DFT results

At the PBEsol level, the layered Ruddlesden-Popper perovskite Ca$_2$ZrO$_4$ (Pbca, epitaxial (001) film, biaxial strain 0%, axes a ≤ b referred to the ideal Ruddlesden-Popper cell) (remark: not checked against measurements) shows a lattice constant a of 4.042 Å, a lattice constant b of 4.042 Å, a lattice constant c of 11.757 Å, a volume per formula unit of 96.05 Å³ and a mean bond angle at the anions that join octahedra of 146.9 degrees.

According to transition-state theory on HSE06-D3(BJ)//r2SCAN+rVV10, tetrakis(dimethylamido)hafnium adsorbed on a full inhibitor layer of acetylacetone (enol) (bound by Hacac + OH* → C5H7O2* + H2O; 3.3 per nm²) on amorphous HfO2 with 6.7 OH per nm² (1.19 nm² cell) (remark: not checked against measurements; one patch of a glass that a learned potential made; with estimated vibrations) has a log10 of the rate constant of molecular desorption in s⁻¹ (150 °C) of 10.8 and a log10 of the rate constant of molecular desorption in s⁻¹ (250 °C) of 12.4.

According to HSE06 (partly with r2SCAN force constants) + T-matrix and Boltzmann transport, Li on Ga's site in ZnInGaO4 (R3m) (ordered model, charge -2, no free-carrier scattering, 1e20 defects/cm³, averaged over directions) (remark: the same calculation in r2SCAN missed its lab check on dopants that give free carriers; the defect's scattering is probably a little low; the real, disordered material conducts heat much less well) has a lattice thermal conductivity at 300 K (free paths limited by boundaries to 20 nm) of 5.18 W/(m K), a lattice thermal conductivity at 300 K (free paths limited by boundaries to 100 nm) of 9.01 W/(m K) and a lattice thermal conductivity at 300 K (free paths limited by boundaries to 1000 nm) of 15.1 W/(m K).

According to scalar-relativistic r2SCAN, an isolated neutral Rb–W atom pair (energetically most favorable electronic state identified) has a highest occupied orbital energy (1.4 Å apart) of -3.61 eV, a highest occupied orbital energy (1.5 Å apart) of -3.10 eV, a highest occupied orbital energy (1.6 Å apart) of -2.74 eV, a highest occupied orbital energy (1.8 Å apart) of -3.00 eV, a highest occupied orbital energy (2 Å apart) of -3.32 eV and a highest occupied orbital energy (2.2 Å apart) of -3.42 eV.